HfO2(-111) (monoclinic, hydroxylated, 2.3 terminal OH nm⁻² + 2.3 bridging OH nm⁻²), Si atom (in Cl5Si2; bonded to 3 Cl and Si) of the adsorbed product of the step O-H* + Si2Cl6 → O-Si(SiCl3)Cl2* + HCl (SiCl3 = trichlorosilyl), at a coverage of 0.76/nm² / r²SCAN ΔSCF on r²SCAN+rVV10 geometries (remark: not checked against measurements; the product may have lower forms) / core-level Si 2p3/2 binding-energy shift (relative to Si bonded to 3 Cl and Si in gaseous Si2Cl6): -2.40 eV / initial-state part of the Si 2p3/2 shift (relative to Si bonded to 3 Cl and Si in gaseous Si2Cl6): -1.47 eV / final-state (screening) part of the Si 2p3/2 shift (relative to Si bonded to 3 Cl and Si in gaseous Si2Cl6): -0.93 eV
H–Si(100)-2×1 (two H per dimer, one on each Si), ordered monolayer of the alkene C6H12 (Si-H* + R-CH=CH2 → Si-CH2CH2R*, R = butyl), 3.38 molecules/nm², 2 per cell / optB88-vdW on rev-vdW-DF2 geometries (remark: not checked against measurements) / reaction energy per molecule (from the uncoated surface and the gas, negative if favourable): -1.84 eV
gas-phase ligand exchange between Ir(acac)(CO)2 and BH3 forming IrH(CO)2 and BH2OC(CH3)(CHC(CH3)(O)), acac: acetylacetonate / transition-state theory with Eckart tunneling on ωB97M-V//ωB97X-D3(BJ) (remark: not checked against measurements; overstated, as the saddle lies below the reactants) / log10 of the reaction probability per collision (100 °C, high-pressure limit): -1.5 / log10 of the reaction probability per collision (200 °C, high-pressure limit): -2.1 / log10 of the reaction probability per collision (300 °C, high-pressure limit): -2.5 / log10 of the reaction probability per collision (400 °C, high-pressure limit): -2.7
amorphous TiO2 with 4.1×10¹⁴ OH/cm², reaction O-H* + Hf(NMe2)4 → O-Hf(NMe2)3* + HNMe2 (Hf(NMe2)4 = tetrakis(dimethylamido)hafnium) at a full inhibitor layer of aniline (bound by aniline + OH* → C6H6N* + H2O; 2.7 per nm²), 1.46 nm² supercell, gas pressure 10 Pa / transition-state theory on optB88-vdW//r²SCAN+rVV10 (remark: not checked against measurements; a surface atom is drawn up, over an unknown barrier; one patch of a glass that a learned potential made; with estimated vibrations) / log10 of the net rate per site in s⁻¹, ignoring competing reactions (150 °C): -1.5 / log10 of the net rate per site in s⁻¹, ignoring competing reactions (250 °C): 2.2 / log10 of the net rate per site in s⁻¹, ignoring competing reactions (350 °C): 3.7
bare NiAl(110) surface, Zr atom (bonded to 4 N, and to Ni of the surface) of intact adsorbed Zr(NMe2)4, at a coverage of 1.08/nm² / RPBE ΔSCF on r²SCAN+rVV10 geometries (remark: not checked against measurements; less sure for a transition metal in a compound) / core-level Zr 3d5/2 binding-energy shift (relative to Zr bonded to 4 N in gaseous Zr(NMe2)4, after adding the adsorbate-free surface's work function): -0.21 eV
missing O atom with 2 H atoms added, near the boundary of amorphous HfO2 on amorphous InGa3Zn2O8, 6.3 angstroms inside the InGa3Zn2O8 (amorphous) from interface 1 / DFT-HSE06 (remark: one site in one model; shallow levels aren't counted; the passivant doesn't stay bonded at the defect; a nearby site is lower; a lower state of another sort isn't counted; the defect moves or rebonds away from this site; includes a wider rearrangement of the stack) / stable charge with the Fermi level at the VBM of amorphous InGa3Zn2O8: 4 e / stable charge with the Fermi level at the CBM of amorphous InGa3Zn2O8: 2 e
β-Si3N4(10-10) surface with 4.5 NH2 and 4.5 NH groups per nm², O atom (bonded to N and Si of the surface; accepting 2 H bonds from N) of reacted atomic O (turned into H2NO (with NH2 from the slab, on Si)), at a coverage of 0.76/nm² / PBEsol ΔSCF on r²SCAN+rVV10 geometries (remark: not checked against measurements; other products may be lower) / core-level O 1s binding-energy shift (relative to O bonded to 2 H in gaseous H2O): -2.91 eV
single W atom adsorbed on the Cu(100) surface at a biaxial tensile strain of 1.5% / r²SCAN+rVV10 (remark: functionals disagree on its spin) / energy change on exchange with a surface atom: -1.329 eV
wurtzite AlN with 4.17% Cr on the cation sublattice, zero pressure, one Al46Cr2N48 SQS, single-domain state / r²SCAN+rVV10 / clamped-ion piezoelectric constant e33: -0.43 C/m² / internal-strain part of the piezoelectric constant e33: 2.06 C/m² / clamped-ion elastic constant C33: 462 GPa
dissociation of adsorbed TiI4 into adsorbed TiI3 and an adsorbed I atom on Al-terminated γ-TiAl(110) / harmonic transition-state theory on rev-vdW-DF2 (remark: this method missed its lab check on barriers; an adsorbed state has a lower form, perhaps behind a barrier; DFT didn't follow the whole path) / log10 of the forward rate constant in s⁻¹ (200 °C): 10.5 / log10 of the forward rate constant in s⁻¹ (300 °C): 10.8 / log10 of the forward rate constant in s⁻¹ (400 °C): 10.9
P63mc ZnO containing 2.6×10²¹ cm⁻³ of S_O substitutional defects (6.25% of O sites), periodic dopants in the neutral charge state, lattice vectors of the r2SCAN-relaxed undoped host, spin-orbit effects omitted / TASK on r²SCAN geometries (remark: not checked against measurements) / shift of the valence band edge on doping (aligned at the host's cores): 0.311 eV / spectral weight kept by the valence band edge: 58 % / share of the valence band edge on S: 20 % / shift of the conduction band edge on doping (aligned at the host's cores): 0.183 eV / spectral weight kept by the conduction band edge: 93 % / share of the conduction band edge on S: 2.5 %
amorphous In-Zn oxide (In:Zn = 1:2), O atom (bonded to 1 In and 3 Zn; 3.89 Å from the defect) at an O vacancy (charge +2; the missing O was bonded to 3 In and 2 Zn; nearest metals Zn at 2.2 Å, In at 2.4 Å, In at 2.4 Å, Zn at 2.4 Å and In at 2.6 Å) / DFT-r2SCAN (remark: not checked against measurements; a learned potential made the glass; without the cell's charged background, about 0.2 eV higher per unit of positive charge; with the core hole its sign may differ) / initial-state O 1s binding-energy shift (relative to its element's mean in the defect-free film): 0.61 eV / initial-state O 1s binding-energy shift (relative to the same atom without the defect): 0.14 eV
amorphous In-Ga-Zn oxide (In:Ga:Zn = 2:2:1), In atom (bonded to 6 O at 2.11 to 2.54 Å), defect-free, quenched sample 3 / r²SCAN with semicore states (remark: such values missed their lab check, which had only other elements; a learned potential made the glass) / quadrupole coupling C_Q of ¹¹⁵In: -123 MHz
polar orthorhombic (Pca2_1) ZrO2, Ge on 3.12% of cation sites, uncompensated O vacancies on 3.12% of O sites, σ = 0, Zr31GeO62 SQS (one configuration), monodomain, direction 1 = longest axis, direction 3 = +P defined from the fluorite structure / DFT (LDA) (remark: not checked against measurements) / piezoelectric constant d33: -4.0 pm/V / piezoelectric constant d31: -0.3 pm/V / piezoelectric constant d32: -4.1 pm/V / piezoelectric constant d15: -1.9 pm/V / piezoelectric constant d24: 9.3 pm/V / piezoelectric constant d33,f of a clamped film (along c): -5.56 pm/V
splitting of adsorbed MoF4 into adsorbed MoF3 and one fluorine adatom on the silicon-terminated (10-11) plane of hexagonal MoSi2 / rev-vdW-DF2 / Mo-F distance in the transition state (breaking bond): 2.97 Å / magnitude of the transition state's imaginary frequency (rigid slab): 16 cm-1 / net Bader charge on the adsorbate in the transition state: -1.00 e / zero-point correction to the forward barrier: -0.02 eV
amorphous In-Ga-Zn oxide (In:Ga:Zn = 1:1:2), O atom (bonded to 3 In and 1 Zn; 3.75 Å from the defect) at an O vacancy (charge 0; the missing O was bonded to 1 In and 2 Zn; nearest metals In at 1.8 Å, Zn at 1.8 Å, Zn at 2.2 Å, Zn at 2.8 Å and In at 3.4 Å) / DFT-r2SCAN (remark: not checked against measurements; a learned potential made the glass; with the core hole its sign may differ) / initial-state O 1s binding-energy shift (relative to its element's mean in the defect-free film): -0.01 eV / initial-state O 1s binding-energy shift (relative to the same atom without the defect): -0.13 eV
dissociative attachment process e + SiFBrI2 → F⁻ + SiBrI2 in the gas phase / CCSD(T)//ωB97X-D3(BJ) (remark: not checked against measurements) / thermochemical threshold energy at 0 K: 2.92 eV
wurtzite gallium nitride (P63mc), Mn-on-Ga substitution (Mn_Ga), charge q = 0, 2S = 4, n_def = 1×10²⁰ cm⁻³, direction-averaged / HSE06 (partly with r²SCAN force constants) + T-matrix and Boltzmann transport (remark: the same calculation in r2SCAN missed its lab check; leaves out scattering by the defect's spin or reorientation; from a small supercell, whose images affect the defect strongly) / lattice thermal conductivity at 300 K (free paths limited by boundaries to 20 nm): 17.5 W/(m K) / lattice thermal conductivity at 300 K (free paths limited by boundaries to 100 nm): 37.6 W/(m K) / lattice thermal conductivity at 300 K (free paths limited by boundaries to 1000 nm): 61.6 W/(m K)
CsCl-type RuAl(211) with a flat, clean surface, primitive surface cell / DFT-r2SCAN / relaxation of the top interlayer spacing (negative if it contracts): -11.6 %
hydroxylated α-Al2O3(0001) surface with 15.3 bridging OH groups per nm², ordered monolayer of the aminosilane C6H17NSi (O-H* + R-SiMe2(NMe2) → O-SiMe2R* + HNMe2, R = ethyl), 3.41 molecules/nm², 2 per cell / rev-vdW-DF2 (remark: not checked against measurements) / reaction energy per molecule (from the uncoated surface and the gas, negative if favourable): 0.23 eV / reaction energy per area (from the uncoated surface and the gas, negative if favourable): 0.8 eV/nm²
gaseous VI⁺, quartet, cation of: vanadium monoiodide / ωB97X-D3(BJ) / zero-point energy: 0.020 eV / harmonic wavenumber: 329 cm-1
a-In–Ga–Zn–O with cation ratio In:Ga:Zn = 5:1:6, In atom (bonded to 5 O; to 6 O without the defect; 2.34 Å from the defect) at an O vacancy (charge 0; the missing O was bonded to 3 In and 1 Zn; nearest metals In at 1.5 Å, Zn at 1.8 Å, In at 2.3 Å, In at 2.9 Å and Zn at 3.3 Å) / DFT-r2SCAN (remark: not checked against measurements; a learned potential made the glass; with the core hole its sign may differ) / initial-state In 1s binding-energy shift (relative to its element's mean in the defect-free film): 0.40 eV / initial-state In 1s binding-energy shift (relative to the same atom without the defect): 0.38 eV
gas-phase reaction W(CO)5(PF3) → W(CO)4(PF3) + CO / a collision-limit estimate on ωB97M-V//PBE0-D3(BJ) (remark: not checked against measurements) / log10 of an upper bound on the high-pressure rate constant in s⁻¹ (200 °C): -3.2 / log10 of an upper bound on the high-pressure rate constant in s⁻¹ (300 °C): 0.4 / log10 of an upper bound on the high-pressure rate constant in s⁻¹ (400 °C): 2.9
bare W(110) against amorphous Si3N4 having 4.3 NH2 and 4.3 NH sites per nm², initial uptake of bis(cyclopentadienyl)dimethylhafnium after the inhibitor aniline (100 Pa; a full layer wherever it stays), P_prec = 10 Pa / transition-state theory on rev-vdW-DF2//r²SCAN+rVV10 (no better than guessing on published processes) (remark: this method missed its lab check on sticking probabilities; first steps on ideal surfaces, not a film's selectivity; one patch of a glass that a learned potential made; the slab has a lower form; this approach missed its lab check on selectivity; uptake on W(110) is rough) / log10 of the uptake rate on W(110) over that on Si3N4 (150 °C): 2.6 / log10 of the uptake rate on W(110) over that on Si3N4 (250 °C): 1.9 / log10 of the uptake rate on W(110) over that on Si3N4 (350 °C): 1.5